formula & symmetry & method & result \\
\hline
monoclinic ordered AlGaTe₀.₅S₀.₅Se₂ & Pm & r2SCAN+D3(BJ) & mean distance from Te to its nearest neighbour 2.512 Å \\
BeMg$_3$TeS$_3$ & Cm & r2SCAN & mean distance from Te to its nearest neighbour 2.426 Å; mean distance from S to its nearest neighbour 2.292 Å \\